Computed values

[HSE06] Au2SnSb [R-3m]: E_form = -0.01 eV/atom
[r2SCAN+D3(BJ)] NaAgO2 [C2/c]: E_form = -0.74 eV/atom
[HSE06] Cs2SiCl4Br2 [I4/mmm]: E_form = -1.57 eV/atom
[optB88-vdW] CaCoRuGe2 [I-4m2]: E_form = -0.48 eV/atom
[LDA] Bi2Te2Se [Immm]: E_form = -0.17 eV/atom; vs observed: Bi2Te2Se (R-3m): formation enthalpy -112 kJ/mol, or -0.232 eV/atom
[PBEsol] Li2TiSe3 [Imm2]: E_form = -1.06 eV/atom
[r2SCAN] ScWN3 [R3c]: E_form = -1.11 eV/atom
[r2SCAN] Cu2ZnTiS2Se2 [Fmm2]: E_form = -0.82 eV/atom
[HSE06] InGaAsP [I212121] (remark: doubtful: it includes the strain energy of another functional's geometry): E_form = -0.40 eV/atom
[optPBE-vdW] YSH [P6_3/mmc]: E_form = -1.70 eV/atom
[PBEsol] MgZnPoTe [Cc]: E_form = -0.47 eV/atom
[HSE06] WRhCu2 [P4/mmm]: E_form = 0.38 eV/atom
[r2SCAN] HfVNi2Ge4 [P4mm]: E_form = -0.35 eV/atom
[HSE06] ordered ZrTa0.5Nb0.5Ge [Immm]: E_form = -0.80 eV/atom
[r2SCAN] Zr3Zn2In [P4/mmm]: E_form = -0.33 eV/atom
[PBEsol+D3(BJ)] ordered Zn0.25Cd0.75Sb2 [P1] (remark: doubtful: it includes the strain energy of another functional's geometry): E_form = 0.17 eV/atom
[SG4] BaRhIrSi2 [I-4m2]: E_form = -0.86 eV/atom
[SCAN] Cu2ZnGeSe4 [I-4] (remark: doubtful: it includes the strain energy of another functional's geometry): E_form = -0.40 eV/atom
[AM05] α2-Ti3Ga (remark: doubtful: it includes the strain energy of another functional's geometry): E_form = -0.36 eV/atom
[PBEsol] K3In2I5 [C2/m]: E_form = -1.19 eV/atom
[HSE06] stannite Cu2CoSnSe4 (remark: doubtful: it includes the strain energy of another functional's geometry): E_form = -0.45 eV/atom
[OFR2] Ti4CN [I-4m2] (remark: doubtful: it includes the strain energy of another functional's geometry): E_form = -1.10 eV/atom
[r2SCAN+D3(BJ)-ATM] RbIrS2 [R-3m]: E_form = -0.92 eV/atom
[r2SCAN-L] TiSn3S3Se5 [P3m1] (remark: doubtful: it includes the strain energy of another functional's geometry): E_form = -0.64 eV/atom
[PBEsol] Sr2CN2O [R-3m]: E_form = -1.53 eV/atom
[rVV10] GeSb2Te4 [R3m]: E_form = -0.10 eV/atom; vs observed: GeSb2Te4 (phase not stated): formation enthalpy -92 kJ/mol
[r2SCAN] NaZnSH [R-3m]: E_form = -0.78 eV/atom
[HSE06] Ba3Bi2 [P-3m1]: E_form = -1.10 eV/atom
[r2SCAN+rVV10] KAgGeCl6 [F-43m]: E_form = -1.18 eV/atom
[HSE06] ordered Mg0.5Zn0.5Pt3 [Fm-3m]: E_form = -0.55 eV/atom
[MACE-MPA-0 (machine-learned potential)] ZrCuIn2 [P4/mmm]: E_form = -0.21 eV/atom
[PBEsol] YCd2PO6 [R-3]: E_form = -2.05 eV/atom